{"formula": "(11-1)-oriented CuZn2(AsO4)2 surface", "sg": "P-1, No. 2", "case": "O-terminated, with O and ZnO beneath, from the bulk band edges", "xc": "r²SCAN", "electron affinity χ [eV]": 6.61}
{"formula": "Sr2InIrO6", "sg": "P21/c", "case": "(011) surface, ending in half a plane of In over O, from the bulk band edges", "xc": "HSE", "electron affinity χ [eV]": 3.75}